DFT results

Task: estimate the r2SCAN+rVV10 result for RhTeI (P3m1).
Answer: calculated difference between the minimum direct gap and the fundamental band gap of the freestanding monolayer 0.31 eV, ionisation energy of a free-standing layer 5.47 eV, vacuum-level shift from one side of a freestanding layer to the other 0.21 eV, calculated E_g(monolayer) − E_g(bulk) 0.86 eV and isolated-layer net areal moment density m/A 0 μB per nm²

Q: What does vdW-DF3-opt2 give for dichlorodioxomolybdenum(VI) (Fmm2)?
A: The calculated difference between the minimum direct gap and the fundamental band gap of the freestanding monolayer is 0.10 eV, the ionisation energy of a free-standing layer is 8.23 eV, the vacuum-level shift from one side of a freestanding layer to the other is 0.00 eV, the calculated E_g(monolayer) − E_g(bulk) is 0.31 eV and the isolated-layer net areal moment density m/A is 0 μB per nm².

Task: estimate the r2SCAN+rVV10 result for La2GeCl2 (R-3m).
Answer: calculated difference between the minimum direct gap and the fundamental band gap of the freestanding monolayer 0.09 eV, ionisation energy of a free-standing layer 4.59 eV, vacuum-level shift from one side of a freestanding layer to the other 0.00 eV, calculated E_g(monolayer) − E_g(bulk) 0.09 eV and isolated-layer net areal moment density m/A 0 μB per nm²

Task: estimate the optB86b-vdW result for SiNF (Pca21).
Answer: calculated difference between the minimum direct gap and the fundamental band gap of the freestanding monolayer 0.00 eV, ionisation energy of a free-standing layer 8.46 eV, vacuum-level shift from one side of a freestanding layer to the other 0.00 eV, calculated E_g(monolayer) − E_g(bulk) 0.16 eV and isolated-layer net areal moment density m/A 0 μB per nm²

Task: estimate the r2SCAN+rVV10 result for zinc hexathiohypodiphosphate (C2).
Answer: calculated difference between the minimum direct gap and the fundamental band gap of the freestanding monolayer 0.32 eV, ionisation energy of a free-standing layer 6.60 eV, vacuum-level shift from one side of a freestanding layer to the other 0.00 eV, calculated E_g(monolayer) − E_g(bulk) 0.22 eV and isolated-layer net areal moment density m/A 0 μB per nm²

Task: estimate the vdW-DF-cx result for magnesium fluoroborate (P-3m1).
Answer: calculated difference between the minimum direct gap and the fundamental band gap of the freestanding monolayer 0.00 eV, ionisation energy of a free-standing layer 10.71 eV, vacuum-level shift from one side of a freestanding layer to the other 0.00 eV, calculated E_g(monolayer) − E_g(bulk) -0.35 eV and isolated-layer net areal moment density m/A 0 μB per nm²

Q: What does r2SCAN+rVV10 give for ordered PdSe0.5S1.5 (Cc)?
A: The calculated difference between the minimum direct gap and the fundamental band gap of the freestanding monolayer is 0.39 eV, the ionisation energy of a free-standing layer is 5.70 eV, the vacuum-level shift from one side of a freestanding layer to the other is 0.22 eV, the calculated E_g(monolayer) − E_g(bulk) is 0.46 eV and the isolated-layer net areal moment density m/A is 0 μB per nm².

Q: What does rev-vdW-DF2 give for TlAuO (Fmmm)?
A: The calculated difference between the minimum direct gap and the fundamental band gap of the freestanding monolayer is 0.32 eV, the ionisation energy of a free-standing layer is 4.51 eV, the vacuum-level shift from one side of a freestanding layer to the other is 0.00 eV, the calculated E_g(monolayer) − E_g(bulk) is 2.17 eV and the isolated-layer net areal moment density m/A is 0 μB per nm².

Q: What does r2SCAN+rVV10 give for SbAsTe3 (R3c)?
A: The calculated difference between the minimum direct gap and the fundamental band gap of the freestanding monolayer is 0.09 eV, the ionisation energy of a free-standing layer is 5.25 eV, the vacuum-level shift from one side of a freestanding layer to the other is 0.63 eV, the calculated E_g(monolayer) − E_g(bulk) is 0.84 eV and the isolated-layer net areal moment density m/A is 0 μB per nm².

Task: estimate the vdW-DF3-opt2 result for magnesium hydroxide fluoride (P21/m).
Answer: calculated difference between the minimum direct gap and the fundamental band gap of the freestanding monolayer 0.00 eV, ionisation energy of a free-standing layer 6.35 eV, vacuum-level shift from one side of a freestanding layer to the other 0.00 eV, calculated E_g(monolayer) − E_g(bulk) -0.23 eV and isolated-layer net areal moment density m/A 0 μB per nm²

Q: What does r2SCAN+rVV10 give for portlandite calcium dihydroxide (orbitals: Ca H O)?
A: The calculated difference between the minimum direct gap and the fundamental band gap of the freestanding monolayer is 0.00 eV, the ionisation energy of a free-standing layer is 5.23 eV, the vacuum-level shift from one side of a freestanding layer to the other is 0.00 eV, the calculated E_g(monolayer) − E_g(bulk) is -0.46 eV and the isolated-layer net areal moment density m/A is 0 μB per nm².

Task: estimate the r2SCAN+D4 result for boron fluoride oxide (Pmn21) (orbitals: B F O).
Answer: calculated difference between the minimum direct gap and the fundamental band gap of the freestanding monolayer 0.00 eV, ionisation energy of a free-standing layer 10.78 eV, vacuum-level shift from one side of a freestanding layer to the other 0.00 eV, calculated E_g(monolayer) − E_g(bulk) 0.09 eV and isolated-layer net areal moment density m/A 0 μB per nm²